Calculated properties

Crystal & Symmetry & Case & Method & Remark & Result \\
\hline
ScZr2Ni2 & P4/mbm & (100) surface, 10.9 Å film & PBEsol & - & density of states N(E) averaged over approximately E$_F$ ± 0.2 eV 0.924 states/eV per atom \\
YAuSi & P63mc & neutral Y vacancy, 24-atom cell, from the pure elements & optB88-vdW & doubtful: it includes the strain energy of another functional's geometry & energy of formation 3.97 eV \\
monoclinic Pd$_2$Ba$_3$Ge$_4$ & C2/m, monoclinic & (110) facet, 11.9 Å film & r2SCAN & - & density of states N(E) averaged over approximately E$_F$ ± 0.2 eV 0.634 states/eV per atom \\
tetragonal Pb$_3$Au & I$\bar{4}$2m, tetragonal & (100) facet, 9.0 Å film & PET-OMAD-S (machine-learned potential) & - & specific surface energy 0.52 J/m2 \\